Calculated properties

FeB-type TiSi in Pnma, (001) surface, 7.4 Å film
functional: PBEsol
γ_surf: 2.69 J m-2

AuCu I (110), 10.0 Å thin film
functional: EAM (force field)
γ_surf: 1.42 J m-2

Ti2CrN3 in I4/mmm, (110) surface, 8.4 Å film
functional: PET-OMat-S (machine-learned potential)
γ_surf: 0.94 J m-2

orthorhombic W2MoSi6 (001) in Immm, 9.7 Å thin film
functional: SevenNet-0 (machine-learned potential)
γ_surf: 1.94 J m-2

orthorhombic TiPdSi2 (100) in Pmn2_1, 7.8 Å thin film
functional: PET-OMat-S (machine-learned potential)
γ_surf: 1.16 J m-2

monoclinic FeNiB2 (010) in P2_1/m, 9.0 Å thin film
functional: MACE-MPA-0 (machine-learned potential)
γ_surf: 2.58 J m-2

monoclinic SrSO3 (010) in P2_1/m, 15.7 Å thin film
functional: vdW-DF2
γ_surf: 0.77 J m-2

cubic LiSc2Pt (110) in Fm-3m, 6.9 Å thin film
functional: LDA
remark: doubtful: it includes the strain energy of another functional's geometry
γ_surf: 1.46 J m-2

trigonal LiAg2 (0001) in P-3m1, 6.8 Å thin film
functional: PET-OMAD-S (machine-learned potential)
γ_surf: 0.73 J m-2

2H-Ag (0001), 9.6 Å thin film
functional: EAM (force field)
γ_surf: 0.62 J m-2
measured: Ag (Fm-3m): mean surface energy 1.14 J/m² (crystal-vapor)

beta-FeB in Pnma, (010) surface, 8.8 Å film
functional: RPBE
remark: doubtful: it includes the strain energy of another functional's geometry
γ_surf: 2.78 J m-2

orthorhombic Ga3AsN2 (010) in Cmc2_1, 8.9 Å thin film
functional: PET-OMat-S (machine-learned potential)
γ_surf: 0.85 J m-2